Simulation summary

DFT-r2SCAN run on WGe2 (I4/mmm), (001)-plane biaxial strain: +3.6%, cell clamped out of plane finished: average nearest-neighbour interatomic distance = 2.686 angstrom, minimum first-shell coordination distance d_min of Ge = 2.646 angstrom, longest Ge bond length in the first coordination shell = 2.831 angstrom
DFT-r2SCAN run on NbW2AlC2 (P63/mmc), using the ZrW2AlC2 cell parameters finished: average nearest-neighbour interatomic distance = 2.269 angstrom, average of the 6 shortest interatomic distances from the Nb site = 2.242 angstrom
DFT-HSE06 run on FeGa3 (P42/mnm), [100] axis strained by +1.5%, remaining dimensions unchanged finished: average nearest-neighbour interatomic distance = 2.365 angstrom, minimum first-shell coordination distance d_min of Fe = 2.344 angstrom, longest Fe bond length in the first coordination shell = 2.765 angstrom
DFT-r2SCAN run on Ba3Mg3In2Ga (P-62m), (11-20)-plane biaxial strain: +3%, cell clamped out of plane finished: average nearest-neighbour interatomic distance = 3.300 angstrom, minimum first-shell coordination distance d_min of Ba = 3.463 angstrom, longest Ba bond length in the first coordination shell = 4.377 angstrom
DFT-r2SCAN run on PbCdTe2 (C2/m), on the lattice of PbZnTe2 finished: average nearest-neighbour interatomic distance = 2.850 angstrom, mean first-shell distance ⟨R⟩ for the Cd site = 2.816 angstrom
DFT-r2SCAN run on PdPt2Si4 (R-3m), using the PdNi2Si4 cell parameters finished: average nearest-neighbour interatomic distance = 2.350 angstrom, average of the 8 shortest interatomic distances from the Pt site = 2.387 angstrom
DFT-PBEsol run on Zn3Mg3Se2Te4 (Cm), using the Cd3Mg3Se2Te4 cell parameters finished: average nearest-neighbour interatomic distance = 2.662 angstrom, average of the 4 shortest interatomic distances from the Zn site = 2.665 angstrom
DFT-r2SCAN run on ordered Hf0.25Zr0.25Ti0.5NbGe (Amm2), [100] axis strained by +2%, remaining dimensions unchanged finished: average nearest-neighbour interatomic distance = 2.713 angstrom, minimum first-shell coordination distance d_min of Ge = 2.701 angstrom, longest Ge bond length in the first coordination shell = 2.813 angstrom
HSE06+D3 run on HP1-SiS2 (P21/c), +1.2% shear strain between [010] and [100] finished: average nearest-neighbour interatomic distance = 2.123 angstrom, minimum first-shell coordination distance d_min of Si = 2.121 angstrom, longest Si bond length in the first coordination shell = 2.132 angstrom
DFT-HSE06 run on BiGa2FeO6 (R3), on the lattice of BiIn2FeO6 finished: average nearest-neighbour interatomic distance = 1.924 angstrom, average of the 6 shortest interatomic distances from the Ga site = 2.237 angstrom
DFT-r2SCAN run on NbMoTe4, sheet finished: average nearest-neighbour interatomic distance = 2.747 angstrom, out-of-plane distance between the outermost atoms = 3.759 angstrom, cell length a = 3.628 angstrom, lattice constant b = 6.263 angstrom, average of the 6 shortest interatomic distances from the Mo site = 2.748 angstrom
DFT-r2SCAN run on Ta2Se3 (P21/m), [100] axis strained by +1.5%, remaining dimensions unchanged finished: average nearest-neighbour interatomic distance = 2.579 angstrom, minimum first-shell coordination distance d_min of Se = 2.521 angstrom, longest Se bond length in the first coordination shell = 3.154 angstrom
r2SCAN+D3(BJ) run on ordered WSSe0.5Te0.5 (P3m1), (0001)-plane biaxial strain: -3%, cell clamped out of plane finished: average nearest-neighbour interatomic distance = 2.466 angstrom, minimum first-shell coordination distance d_min of Te = 2.694 angstrom, longest Te bond length in the first coordination shell = 2.694 angstrom
DFT-r2SCAN run on TiW2AlC2 (P63/mmc), (0001)-plane biaxial strain: +3%, cell clamped out of plane finished: average nearest-neighbour interatomic distance = 2.269 angstrom, minimum first-shell coordination distance d_min of Ti = 2.197 angstrom, longest Ti bond length in the first coordination shell = 2.197 angstrom
DFT-HSE06 run on MgAuCl3 (R-3), using the MgAgCl3 cell parameters finished: average nearest-neighbour interatomic distance = 2.481 angstrom, average of the 3 shortest interatomic distances from the Au site = 2.474 angstrom
HSE06+D3 run on C8H8N18O8 (P-1), (001)-plane biaxial strain: +2%, cell clamped out of plane finished: average nearest-neighbour interatomic distance = 1.191 angstrom, minimum first-shell coordination distance d_min of O = 1.217 angstrom, longest O bond length in the first coordination shell = 1.226 angstrom